First-principles data

orthorhombic antipolar Hf0.5Zr0.5O2 (space group No. 61, Pbca) containing silicon on 6.25% of its cation sites, clamped to the polar phase's (001) plane at +2% biaxial strain, in its own lowest orientation, one quasi-random Hf15Zr15Si2O64 cell
functional: PBEsol
remark: not checked against measurements
energy relative to the monoclinic film: 109.9 meV per formula unit

Si-substituted HfO2 with the tetragonal P42/nmc structure and an Si cation fraction of 6.25%, clamped to the polar phase's (001) plane at +2% biaxial strain, in its own lowest orientation, one quasi-random Hf30Si2O64 cell
functional: PBEsol
remark: the same calculation in r2SCAN+rVV10 missed its lab check; the tetragonal cell is distorted, and is tetragonal only on average
energy relative to the monoclinic film: 54.1 meV per formula unit